amorphous SiO2 surface with an OH density of 4.1 nm⁻², reaction O-H* + MoF6 → O-MoF5* + HF at a full inhibitor layer of ethanol (bound by EtOH + OH* → C2H5O* + H2O; 3.4 per nm²), less one molecule per cell,, supercell area of 1.45 nm²
functional: rev-vdW-DF2//r2SCAN+rVV10
remark: not checked against measurements; one patch of a glass that a learned potential made; the slab has a lower form
transition-state energy relative to the separated reactants: 0.43 eV
reaction barrier from the adsorbed state: 0.70 eV
reaction energy before product desorption, relative to the separated reactants: 0.35 eV
E(separated products) − E(separated reactants): 0.00 eV

bare Ru(0001) surface, reaction HfCp(OMe)3 → C8H13HfO3* + H* (by C-H scission; HfCp(OMe)3 = (cyclopentadienyl)trimethoxohafnium) at a full inhibitor layer of bis(dimethylamino)dimethylsilane (bound by SiMe2(NMe2)2 → SiC6H17N2* + ½ H2; 1.9 per nm²), less one molecule per cell,, supercell area of 1.57 nm²
functional: optB88-vdW//r2SCAN+rVV10
remark: not checked against measurements
transition-state energy relative to the separated reactants: -0.62 eV
reaction barrier from the adsorbed state: 0.71 eV
TS energy on the inhibited surface relative to that on the uninhibited surface, each at its best site: 1.20 eV
reaction energy before product desorption, relative to the separated reactants: -1.22 eV

OH/NH-covered β-Si3N4(0001), with 6.0 OH nm⁻² and 6.0 NH nm⁻², reaction O-H* + Ru(acac)3 → O-Ru(acac)2* + Hacac (Ru(acac)3 = tris(acetylacetonato)ruthenium), supercell area of 1.50 nm²
functional: optB88-vdW//r2SCAN+rVV10
remark: r2SCAN+rVV10 missed its lab check on barriers; the saddle covers only part of the step; the slab has a lower form
transition-state energy relative to the separated reactants: -0.17 eV